S on N's site next to Ti on Al's site in wurtzite AlN (P63mc) (charge +1, spin 1/2, about Cs symmetry, nucleus: Al with 4 N at 1.86 to 1.94 Å, 2.76 Å from the atom with the most spin, mean of 2 alike) was studied in HSE06 (remark: the sign means little, as η is near 1), where its quadrupole coupling eQVzz/h of ²⁷Al equals -4.71 MHz and its field-gradient asymmetry η equals 0.90.

Within DD-PBE0 on HSE06 geometries, the Mo_i defect in alpha-alumina (charge +2, spin 1, about S6 symmetry, nucleus: Al with 6 O at 1.79 to 2.13 Å, 2.3 Å from the atom with the most spin, mean of 2 alike) is found to have a quadrupole coupling eQVzz/h of ²⁷Al of -7.01 MHz and a net spin on the atom (in its Voronoi cell) of -0.001 electrons.